Simulation summary

We ran LDA (VWN) on α-BeCl2 [Ibam] and found that its calculated largest spacing between adjacent energy levels near the Fermi level is 6.116 eV and its calculated electronic gap between occupied and empty levels is 6.116 eV.
We ran PBEsol on Be₂CdSe₂Te₂Zn [Cm, monoclinic] and found that its bulk modulus K is 58 GPa.
We ran RPBE on elemental tin (Sn) [P6₃/mmc, hexagonal] and found that its calculated bandgap energy is 0.00 eV. Experiment gives Sn (α (gray tin)) a band gap of 0.0 eV.
We ran PBE on a (110)-oriented surface of rock-salt zinc(II) oxide [Fm-3m, cubic] (7.7 Å film) and found that its surface energy per unit area is 1.41 J m-2.
We ran HSE06@PBE on a neutral Si antisite on the Ge site in GeN₄SiZn₂ [Pc, monoclinic] (32-atom cell) and found that its calculated largest spacing between adjacent energy levels near the Fermi level is 4.019 eV and its calculated electronic gap between occupied and empty levels is 4.019 eV.
We ran PBEsol on neutral Cu in an interstitial position in MgS₄Zn₃ [P3m1, trigonal] (32-atom cell, from the pure elements) (remark: doubtful: it includes the strain energy of another functional's geometry) and found that its energy of formation is 2.58 eV.
We ran PBE on a substitutional F impurity at the O site (site 1 of 2) in LiMnNbO₄ [P4₃22, tetragonal] (1 in 16) and found that its net spin magnetic moment per cell is 19 μ_B and its maximum local spin moment is 4.355 μ_B.
When a (0001)-oriented surface of D024 Ni₃Ti (18.7 Å film) is calculated with PBE, the work function Φ is 4.95 eV.